Simulation summary

crystal, symmetry, case, functional, remark, substitutional energy [eV]
IrB, "P-6m2, hexagonal", "C_B center, sublattice concentration 1/18", r²SCAN+SOC, doubtful: it includes the strain energy of another functional's geometry, 2.64
WGeSi, "Fmm2, orthorhombic", "Ga_Si center (site 2 of 3), sublattice concentration 1/12", HSE06, -, 0.37
HfSn2S6, P-3m1, "Br substituting for S (site 1 of 3), 1 in 24", LDA, doubtful: it includes the strain energy of another functional's geometry, -0.16
Ra2YOsO6, "Fm-3m, cubic", "S_O center, sublattice concentration 1/18", r2SCAN, not the ground state, 3.40
L12 Fe3Pt, "Pm-3m, cubic", "vanadium-for-Fe substitution, sublattice concentration 1/24", mBEEF, doubtful: it includes the strain energy of another functional's geometry, -0.84
Pt8Au, "I4/mmm, tetragonal", "Ga_Pt center (next to 1 Au and 11 Pt), sublattice concentration 1/24", r²SCAN+SOC, doubtful: it includes the strain energy of another functional's geometry, -1.56
In5AsSb4, "I-4, tetragonal", "Te_Sb center, sublattice concentration 1/12", r2SCAN, doubtful, -0.18
TaNiGa, "P31m, trigonal", "Sn_Ga center, sublattice concentration 1/9", SG4, doubtful: it includes the strain energy of another functional's geometry, 0.95
Fe2AlB2, Cmmm, "Ni substituting for Fe, 1 in 10", SevenNet-l3i5 (machine-learned potential), -, 0.53
WFe4Zn, "F-43m, cubic", "Co_Fe center, sublattice concentration 1/16", PET-OMat-S (machine-learned potential), -, 0.03
HfTiAl2, "P4/mmm, tetragonal", "Na_Hf center, sublattice concentration 1/8", r2SCAN, -, 2.14
C15 NbCo2, -, "Si_Co center, sublattice concentration 1/16", r2SCAN, -, -2.22
LaMn2BSi2, "P4/mmm, tetragonal", "Ga_Si center, sublattice concentration 1/8", HSE06, doubtful: it includes the strain energy of another functional's geometry, 0.09
wolframite-type InVO4, -, "Rh_In center, sublattice concentration 1/4", PBEsol, -, 2.63
Ba2Ag4Bi3Sb, "C222, orthorhombic", "Ge_Bi center (5-fold site), sublattice concentration 1/9", PBEsol, -, 0.13
In2AsSb, P1, "Se substituting for Sb (site 1 of 2), 1 in 8", PBEsol, doubtful, -0.46